Simulation summary

## triclinic C₁₀H₁₀Br₆CuN₂ in #2
r²SCAN+rVV10 results
N 2p orbital occupancy per atom: 3.2
N 2p-band center vs. VBM (occupied states): -7.27 eV
H 1s orbital occupancy per atom: 0.6
H 1s-band center vs. VBM (occupied states): -6.64 eV
Cu 3d orbital occupancy per atom: 9.4
Cu 3d-band center vs. VBM (occupied states): -1.89 eV

## monoclinic Ga₂Sr₃Zn₂ in #12
r2SCAN results
Zn 3d orbital occupancy per atom: 10
centre of gravity of the occupied Zn 3d states with respect to the Fermi energy: -7.26 eV
Ga 4s orbital occupancy per atom: 1.4
centre of gravity of the occupied Ga 4s states with respect to the Fermi energy: -6.13 eV
Ga 4p orbital occupancy per atom: 3.0
centre of gravity of the occupied Ga 4p states with respect to the Fermi energy: -1.91 eV

## orthorhombic La₂Rh₂Sn in #71
r2SCAN results
La 5d orbital occupancy per atom: 2.1
centre of gravity of the occupied La 5d states with respect to the Fermi energy: -2.25 eV
La 4f orbital occupancy per atom: 0.2
centre of gravity of the occupied La 4f states with respect to the Fermi energy: -1.63 eV
Rh 4d orbital occupancy per atom: 8.4
centre of gravity of the occupied Rh 4d states with respect to the Fermi energy: -2.18 eV

## La6CoRu2 in P21/c
r2SCAN results
Ru 4d orbital occupancy per atom: 7.4
centre of gravity of the occupied Ru 4d states with respect to the Fermi energy: -2.07 eV

## tetragonal InTaZr₂ in #123
r2SCAN results
In 5p orbital occupancy per atom: 2.4
centre of gravity of the occupied In 5p states with respect to the Fermi energy: -2.23 eV

## Ag6Au5Ga in Immm
r2SCAN results
Ga 4p orbital occupancy per atom: 2.5
centre of gravity of the occupied Ga 4p states with respect to the Fermi energy: -3.77 eV

## Rb2KCaCl5 in Immm
r²SCAN+rVV10 results
Rb 4p orbital occupancy per atom: 6.0
Rb 4p-band center vs. VBM (occupied states): -8.66 eV
K 3p orbital occupancy per atom: 6.0
K 3p-band center vs. VBM (occupied states): -12.24 eV
Cl 3p orbital occupancy per atom: 5.8
Cl 3p-band center vs. VBM (occupied states): -0.99 eV

## monoclinic Cl₃La₃Os in #11
r²SCAN+rVV10 results
La 5d orbital occupancy per atom: 1.9
centre of gravity of the occupied La 5d states with respect to the Fermi energy: -2.83 eV
La 4f orbital occupancy per atom: 0.2
centre of gravity of the occupied La 4f states with respect to the Fermi energy: -2.50 eV
Os 5d orbital occupancy per atom: 7.0
centre of gravity of the occupied Os 5d states with respect to the Fermi energy: -2.27 eV

## tetragonal Ga₆HfNb in #123
r2SCAN results
Hf 5d orbital occupancy per atom: 3.4
centre of gravity of the occupied Hf 5d states with respect to the Fermi energy: -2.57 eV
Nb 4d orbital occupancy per atom: 4.6
centre of gravity of the occupied Nb 4d states with respect to the Fermi energy: -2.49 eV
Ga 4s orbital occupancy per atom: 1.0
centre of gravity of the occupied Ga 4s states with respect to the Fermi energy: -6.72 eV

## rhombohedral Au₄CaCuZn₂ in #166
r2SCAN results
Cu 3d orbital occupancy per atom: 9.8
centre of gravity of the occupied Cu 3d states with respect to the Fermi energy: -2.59 eV
Au 5d orbital occupancy per atom: 9.8
centre of gravity of the occupied Au 5d states with respect to the Fermi energy: -4.80 eV
Zn 3d orbital occupancy per atom: 10
centre of gravity of the occupied Zn 3d states with respect to the Fermi energy: -7.64 eV

## orthorhombic IrLaZn₂ in #63
r2SCAN results
Zn 3d orbital occupancy per atom: 10
centre of gravity of the occupied Zn 3d states with respect to the Fermi energy: -7.19 eV

## monoclinic wolframite NbO₄Sc
r2SCAN results
Sc 3d orbital occupancy per atom: 1.1
Sc 3d-band center vs. VBM (occupied states): -2.60 eV
Nb 4d orbital occupancy per atom: 2.5
Nb 4d-band center vs. VBM (occupied states): -3.45 eV
O 2p orbital occupancy per atom: 4.9
O 2p-band center vs. VBM (occupied states): -2.03 eV

## tetragonal AuBa₂Ga₃Sn₄ in #115
r2SCAN results
Ba 5p orbital occupancy per atom: 6.0
centre of gravity of the occupied Ba 5p states with respect to the Fermi energy: -14.17 eV
Au 5d orbital occupancy per atom: 9.7
centre of gravity of the occupied Au 5d states with respect to the Fermi energy: -4.70 eV
Ga 4s orbital occupancy per atom: 1.3
centre of gravity of the occupied Ga 4s states with respect to the Fermi energy: -6.51 eV

## tetragonal AgBaIn₂Pb in #107
r2SCAN results
Ba 5p orbital occupancy per atom: 6.0
centre of gravity of the occupied Ba 5p states with respect to the Fermi energy: -14.18 eV
Ag 4d orbital occupancy per atom: 9.8
centre of gravity of the occupied Ag 4d states with respect to the Fermi energy: -5.15 eV
In 5s orbital occupancy per atom: 1.4
centre of gravity of the occupied In 5s states with respect to the Fermi energy: -5.08 eV

## tetragonal Bi₂NiSr in #129
r²SCAN+rVV10 results
Ni 3d orbital occupancy per atom: 9.0
centre of gravity of the occupied Ni 3d states with respect to the Fermi energy: -1.66 eV
Bi 6s orbital occupancy per atom: 1.8
centre of gravity of the occupied Bi 6s states with respect to the Fermi energy: -10.97 eV
Bi 6p orbital occupancy per atom: 3.8
centre of gravity of the occupied Bi 6p states with respect to the Fermi energy: -2.57 eV

## monoclinic O₁₃Ti₁₀ in #12
r²SCAN+U results
Ti 3d orbital occupancy per atom: 2.4
centre of gravity of the occupied Ti 3d states with respect to the Fermi energy: -3.57 eV
O 2p orbital occupancy per atom: 5.0
centre of gravity of the occupied O 2p states with respect to the Fermi energy: -6.18 eV

## monoclinic AsSc₄SnTe₂ in #10
r2SCAN results
As 4s orbital occupancy per atom: 1.6
centre of gravity of the occupied As 4s states with respect to the Fermi energy: -11.43 eV
As 4p orbital occupancy per atom: 4.1
centre of gravity of the occupied As 4p states with respect to the Fermi energy: -3.32 eV
Te 5s orbital occupancy per atom: 1.7
centre of gravity of the occupied Te 5s states with respect to the Fermi energy: -12.42 eV

## tetragonal As₂CaMnNi in #119
r2SCAN results
As 4p orbital occupancy per atom: 4.2
centre of gravity of the occupied As 4p states with respect to the Fermi energy: -3.75 eV

## hexagonal Ga₂Lu₃Mn₃Si in #189
r2SCAN results
Lu 5d orbital occupancy per atom: 2.3
centre of gravity of the occupied Lu 5d states with respect to the Fermi energy: -2.28 eV
Lu 4f orbital occupancy per atom: 14
centre of gravity of the occupied Lu 4f states with respect to the Fermi energy: -4.70 eV
Mn 3d orbital occupancy per atom: 5.5
centre of gravity of the occupied Mn 3d states with respect to the Fermi energy: -3.08 eV

## La3AgZn8 in R3m
r2SCAN results
La 5d orbital occupancy per atom: 3.0
centre of gravity of the occupied La 5d states with respect to the Fermi energy: -2.02 eV
La 4f orbital occupancy per atom: 0.2
centre of gravity of the occupied La 4f states with respect to the Fermi energy: -1.30 eV
Ag 4d orbital occupancy per atom: 9.8
centre of gravity of the occupied Ag 4d states with respect to the Fermi energy: -4.81 eV

## monoclinic S₂Sc₆SiTe₃ in #12
r2SCAN results
Te 5p orbital occupancy per atom: 4.7
centre of gravity of the occupied Te 5p states with respect to the Fermi energy: -3.94 eV
S 3p orbital occupancy per atom: 4.8
centre of gravity of the occupied S 3p states with respect to the Fermi energy: -5.45 eV

## monoclinic PbRb₂Se₄Zr in #10
r²SCAN+rVV10 results
Se 4p orbital occupancy per atom: 4.8
Se 4p-band center vs. VBM (occupied states): -2.47 eV

## rhombohedral Ag₃AlBi₃S₈ in #166
r2SCAN results
Ag 4d orbital occupancy per atom: 9.8
centre of gravity of the occupied Ag 4d states with respect to the Fermi energy: -3.45 eV
Bi 6s orbital occupancy per atom: 1.9
centre of gravity of the occupied Bi 6s states with respect to the Fermi energy: -10.39 eV
Bi 6p orbital occupancy per atom: 2.2
Al 3p orbital occupancy per atom: 1.7

## tetragonal Ag₂AsCuSe₄ in #82
r²SCAN+rVV10 results
As 4p orbital occupancy per atom: 2.8
Se 4p orbital occupancy per atom: 4.6
centre of gravity of the occupied Se 4p states with respect to the Fermi energy: -3.52 eV